CoPt3Te8 in C2/m / r2SCAN+rVV10 / average atomic basin volume of cobalt from Bader analysis 12.4 Å^3 / average atomic basin volume of platinum from Bader analysis 21.0 Å^3 / average atomic basin volume of tellurium from Bader analysis 27.2 Å^3